Simulation summary

amorphous InGaZnO4 generated with a cooling rate of 3 K/ps, O atom (bonded to 1 In and 2 Ga; to 2 In and 2 Ga without the defect; 3.23 Å from the defect) at an O vacancy holding two H (charge +2; as one H on metal and a hydroxyl; the missing O was bonded to 3 Ga; nearest metals Ga at 1.6 Å, Ga at 2.1 Å, Ga at 2.7 Å, Ga at 2.9 Å and In at 3.4 Å) / r2SCAN (remark: not checked against measurements; a learned potential made the glass; includes a lasting rearrangement of the glass; without the cell's charged background, about 0.2 eV higher per unit of positive charge; with the core hole its sign may differ) / initial-state O 1s binding-energy shift (relative to its element's mean in the defect-free film) 0.63 eV / initial-state O 1s binding-energy shift (relative to the same atom without the defect) -0.09 eV